AlPTe2Se2 in P1 by PBEsol -> volume 28.3 Å³ per atom
C$_{8}$H$_{16}$N$_{2}$O$_{8}$S$_{2}$ in P$\bar{1}$, at 2 GPa by DD-RSH-CAM -> theoretical smallest direct gap 6.683 eV